Simulation summary

Within PBE, wurtzite cadmium(II) telluride is found to have a hole mass (harmonic mean over directions) of 0.152 m_e, a shear modulus (Hill average) of 13.69 GPa, a Young's modulus (Hill average) of 36.55 GPa, an elastic constant C11 of 56.15 GPa and an elastic constant C12 of 29.70 GPa. As measured, CdTe (F-43m) has a hole mass of 0.72 m_e, a shear modulus of 14 GPa (polycrystal, 298 K) and a Young's modulus of 36.5 GPa (polycrystal, 298 K, hot-pressed).
Within PBEsol, ZrTiPd2Sn2 [P-4m2] is found to have an elastic Debye temperature of 324.6 K.
CrMnPAs [P3m1] was studied in PBEsol, where its lattice constant a equals 3.418 Å, its lattice constant c equals 5.406 Å, its density equals 6.460 g/cm³ and its mean distance to the nearest neighbour equals 2.366 Å.
Within mBJ, orthorhombic Ga2AlAs2Sb [Imm2] ([100] axis strained by -2.25%, remaining dimensions unchanged) is found to have a computed smallest direct gap of 1.187 eV.
tetragonal Li2Ag2SeTe [P4mm] was studied in PBEsol, where its formation energy equals -0.57 eV/atom.
orthorhombic ScGaO3 [Pnma] was studied in MACE-MPA-0 (machine-learned potential), where its energy relative to the R3c structure equals 13.81 meV/atom.
A nanosheet of SnZnTe2 was studied in r2SCAN, where its mean electron effective mass equals 0.32 m_e.
Within PBE+D3(BJ), AgAl5S8 [F-43m] (at 9 GPa) is found to have a volume of 16.8 Å³/atom.
Within PBE, trigonal ScBN2 [P3m1] is found to have a volume of 10.3 Å³/atom.
Within PBE, cubic SrHfO3 [Pm-3m] (at 6 GPa) is found to have a volume of 13.7 Å³/atom.
Within GFN1-xTB (tight binding), cubic Si3Ge5 [P-43m] (remark: without LO-TO splitting) is found to have a highest zone-center phonon frequency of 327 cm-1.
Within MS2, In3Au [Fm-3m] (remark: doubtful) is found to have a mean Fermi velocity of 11.30 10⁵ m/s.